* YCoGa2 [Cmcm]: HSE06 enthalpy of formation -0.43 eV/atom
* trimanganese silicide (Mn₃Si) [No. 223]: RPA@PBEsol (remark: doubtful: it includes the strain energy of another functional's geometry) enthalpy of formation -0.21 eV/atom [experimental value: Mn3Si (Fm-3m): formation enthalpy = -103 kJ/mol, or -0.268 eV/atom (298 K)]
* Sn₂Cd₃Se₂Te₃ [No. 160]: HSE06 (remark: doubtful: it includes the strain energy of another functional's geometry) enthalpy of formation -0.41 eV/atom
* Ga₂AlB₂N₅ [No. 160]: r2SCAN+rVV10+SOC enthalpy of formation -0.81 eV/atom